DFT results

Stillinger-Weber (force field) gives Cd4SSe2Te in P3m1 (-0.75% biaxial strain in the (0001) plane) a V/N of 28.1 Å^3/atom.